Simulation summary

compound  system  theory  remark  result
a-InGaZnO4 (cooling rate 3 K/ps)  Ga atom (with a share of the trapped electrons; neighbours O at 1.88 and 1.88 Å; nearest metal Zn at 2.49 Å; 1.68 Å from the defect) at an O vacancy (charge 0; the missing O was bonded to 1 In, 1 Ga and 2 Zn; nearest metals Ga at 1.7 Å, Zn at 1.7 Å, In at 2.6 Å, Zn at 2.8 Å and Ga at 3.7 Å)  LAK on r²SCAN geometries  such values missed their lab check; a learned potential made the glass  ⁷¹Ga quadrupolar coupling constant C_Q 49.2 MHz; EFG asymmetry parameter η 0.68
Ga2O3 in the amorphous phase  Ga atom (bonded to 5 O; 3.06 Å from the defect) at interstitial H (charge +1; as a hydroxyl; nearest metals Ga at 2.5 Å, Ga at 2.7 Å, Ga at 2.8 Å, Ga at 2.8 Å and Ga at 2.8 Å)  HSE06 on r²SCAN geometries  such values missed their lab check; a learned potential made the glass; the sign means little, as η is near 1  ⁷¹Ga quadrupolar coupling constant C_Q 11.1 MHz